Calculations on In substituting for Ga (In$_{\mathrm{Ga}}$) (3-fold site) in B3 Ga1 N2 P2 (#8) (site fraction 1/4) with BEEF-vdW yield a DOS within ~0.4 eV of E$_F$ of 0.102 states/eV per atom. Calculations on MoSi2-type Au2Al (I4/mmm) with MACE-MPA-0 (machine-learned potential) yield a cell volume per atom of 16.9 Å^3/atom. With MACE-MPA-0 (machine-learned potential), we obtain for the neutral Ti vacancy (V$_{\mathrm{Ti}}$) (site 2 of 5) in Ga3 Ti12 Zn1 (#123) (vs. pure elements, 32 atoms/cell) a defect formation enthalpy ΔH$_f$ of 1.93 eV. With DFT-PBEsol, we obtain for the (10-10) surface of Ti4Ru (R-3m) (8.9 Å film) a calculated VBM–CBM gap of 0.00 eV. With hybrid DFT (HSE06), we obtain for an As2 Ca6 Ni1(10-10) slab (#189) (13.6-Å-thick slab) (remark: doubtful: it includes the strain energy of another functional's geometry) a surface energy of 0.41 J m⁻². Calculations on an ultrathin sheet of S3 Te1 W2 (#8) (2-layer slab) with r2SCAN+D3(BJ)-ATM+SOC (remark: doubtful) yield an IP of 5.79 eV. With DFT (LDA), we obtain for an ultrathin sheet of Ni1 S3 Sn1 Ti1 (#11) (1 ML) an E$_{vac}$ − E$_F$ of 4.22 eV. Calculations on Hf1 Pt3 Se6 Te2 (#156) with r2SCAN+D3(BJ) yield a unit-cell edge length a of 3.809 Å and a unit cell dimension c of 22.23 Å. Calculations on Hf1 N5 Sc4 (#71) with PET-OMAD-S (machine-learned potential) yield a K$_0$ of 204 GPa. Calculations on MgZn2Se2Te (P3m1) with DFT-PBEsol yield a calculated widest band gap in the vicinity of the Fermi level of 0.356 eV and a calculated energy of the lowest unoccupied state relative to the highest occupied state of 0.356 eV. Calculations on the neutral Mo vacancy (Vac$_{\mathrm{Mo}}$) in Mo1 Ru1 V1 W1 (#216) (32 atoms per supercell) with DFT-PBEsol yield a DOS within ~0.4 eV of E$_F$ of 1.019 states/eV per atom. With PET-OMat-S+D3(BJ) (machine-learned potential), we obtain for a Hg1 Mg1 S2(11-20) slab (#166) (5.9-Å-thick slab) a surface energy of 0.52 J m⁻². Calculations on Ti substituting for Sc (Ti$_{\mathrm{Sc}}$) in Mg2 Pd1 Sc1 (#63) (site fraction 1/6) with PET-MAD-S 1.6 (machine-learned potential) yield a substitution energy of 1.09 eV. Calculations on the (100) surface of Na2AgCl3 (Immm) (7.9 Å film) with DFT (r2SCAN) yield an IP of 5.68 eV. Calculations on a neutral Ga interstitial in InGa6AlN8 (F-43m) (32-atom cell, from the pure elements) with hybrid DFT (HSE06) (remark: doubtful: it includes the strain energy of another functional's geometry) yield a defect formation enthalpy ΔH$_f$ of 8.86 eV. Calculations on Hf2TiSe4Te2 (Cm) with rVV10 yield a calculated VBM–CBM gap of 0.00 eV. Calculations on the (100) surface of Ba2AgSbO6 (I4/m) (8.4 Å film) with r2SCAN+D4 yield an IP of 5.80 eV. Calculations on As3 N1 Sn2 Zn2 (#1) with DFT-PBEsol yield a cell volume per atom of 21.5 Å^3/atom. Calculations on the (10-10) surface of Zr3RuRh2 (P-3m1) (11.9 Å film) with PET-OMAD-S (machine-learned potential) yield a surface energy of 1.73 J m⁻². Calculations on a substitutional Pb impurity (Pb$_{\mathrm{W}}$) in bcc W (site fraction 1/54) with DFT (LDA) (remark: doubtful) yield a DOS within ~0.4 eV of E$_F$ of 0.546 states/eV per atom. Calculations on neutral Si on the Fe site (Si$_{\mathrm{Fe}}$) in Fe1 Mn1 Si2 (#123) (vs. pure elements, 32 atoms/cell) with DFT-PBEsol yield a defect formation enthalpy ΔH$_f$ of 2.59 eV. Calculations on Si substituting for Bi (Si$_{\mathrm{Bi}}$) in Bi1 In1 (#129) (with 12.5% silicon) with AM05 yield a DOS within ~0.4 eV of E$_F$ of 0.429 states/eV per atom. With PET-OMat-S (machine-learned potential), we obtain for CdHgZn2Te4 (I-4) a cell volume per atom of 32.9 Å^3/atom. Calculations on the (010) surface of ZrTiTe3 (P21/m) (9.5 Å film) with DFT-PBEsol yield a surface energy of 0.75 J m⁻².